First-principles data

Formula & Space group & Functional & Result \\
\hline
La₃ZnGa₂ & P4/mmm & DFT (r2SCAN) & states at the Fermi level per eV per atom of its element (La 5d) 0.88; states at the Fermi level per eV per atom of its element (La 4f) 0.12; states at the Fermi level per eV per atom of its element (Zn 3d) 0.013; states at the Fermi level per eV per atom of its element (Ga 4s) 0.042; states at the Fermi level per eV per atom of its element (Ga 4p) 0.50 \\
CePaO₄ & I4₁/amd & DFT (r2SCAN) & states at the Fermi level per eV per atom of its element (Ce 5d) 0.034; states at the Fermi level per eV per atom of its element (Ce 4f) 1.39; states at the Fermi level per eV per atom of its element (Pa 6d) 0.014; states at the Fermi level per eV per atom of its element (Pa 5f) 0.43; states at the Fermi level per eV per atom of its element (O 2p) 0.009 \\